Q: What does r2SCAN+rVV10 give for Bi<sub>3</sub>HfK<sub>3</sub>S<sub>8</sub> (R-3m, no. 166)?
A: The net moment is 0.00 μB/atom.

Task: estimate the HSE06 result for AlBi2O12Sr4Y (No. 2).
Answer: theoretical least direct gap 3.10 eV and theoretical band gap with spin-orbit coupling 3.04 eV

Task: estimate the r²SCAN result for Au<sub>3</sub>CuTa<sub>8</sub> (113) (Pmmm, no. 47).
Answer: surface energy 2.25 J/m2

Q: What does r²SCAN give for C<sub>6</sub>ClS<sub>2</sub>Sc<sub>6</sub>Ta<sub>3</sub> (P-3m1, no. 164)?
A: The volume is 13.6 Å³/atom.